DFT results

Ga2AlN3 (space group I-4m2, #119)
functional: DFT (LDA)
directionally averaged hole effective mass (harmonic mean): 0.478 mₑ